First-principles data

wurtzite zinc(II) oxide (P63mc, hexagonal), Sn_Zn center, charge +1, spin 1/2, about C3v symmetry, nucleus: O with 4 Zn at 1.95 to 1.97 Å, 4.99 Å from the atom with the most spin, mean of 3 alike | r2SCAN on HSE06 geometries (remark: probably depends on the cell's size) | quadrupole coupling eQVzz/h of ¹⁷O -0.19 MHz | net spin on the atom (in its Voronoi cell) 0.007 electrons
cleavage of the RhF–O bond in gas-phase RhOF | B2GP-PLYP-D3(BJ)//ωB97X-D3(BJ) (remark: not checked against measurements) | bond dissociation energy at 0 K 4.33 eV
the aqueous reaction SiF3(NHSiH3) + H3PO4 → SiH3(NH2) + SiF3(OP(O)(OH)2), undissociated molecules at 1 mol/L in pure water, no explicit solvent | ωB97M-V/C-PCM//B3LYP-D4 (remark: checked against only a few measurements) | Gibbs energy of reaction at 25 °C -10.7 kJ/mol
interstitial C at the asymmetric 64° grain boundary (8 -9 1 12)/(3 2 -5 -18) in hcp Ru, site ranked 1 of 106 from the most stable by a learned potential, 0.8 solute atoms per nm² | r2SCAN + Landauer transport (remark: this method missed its lab check on pure metals' clean boundaries) | specific resistance added to the clean boundary's 0.016 fΩ m² | specific resistance 0.708 fΩ m² | mean electron reflection probability (incident from the (8 -9 1 12) grain) 54.1 % | mean electron reflection probability (incident from the (3 2 -5 -18) grain) 55.9 % | Landauer conductance per area 0.7769 ×10¹⁵ S/m²